DFT results

| Compound | Space group | Case | Method | Remark | Result |
|---|---|---|---|---|---|
| Pb2AlNaO6 | R3 | - | TASK | doubtful | mh* (harmonic average over directions) 3.551 mₑ |
| Rb2LiCdF6 | Fm-3m | K substituting for Li, 1 in 4 | DFT-r2SCAN | doubtful | ΔE_sub 1.46 eV |
| Sr8Si3GeO16 | P1 | - | sX-LDA | doubtful: it includes the strain energy of another functional's geometry | energy of mixing ΔE_mix (reference states: Sr2SiO4 and Sr2GeO4, both in space group P21/c) 3.259 meV atom⁻¹ |
| Al3Ga4ScN8 | Cm | - | DFT-HSE06 | - | calculated largest energy gap near the Fermi level 4.010 eV; calculated gap between the highest occupied and lowest unoccupied levels 4.010 eV |